With GFN1-xTB (tight binding), we obtain for SnSi3 (Fmm2) (+1% equibiaxial strain in (001)) an E_strained − E_unstrained of 1.706 meV per atom and an avg. in-plane stress (+ = tension) of 1.080 GPa.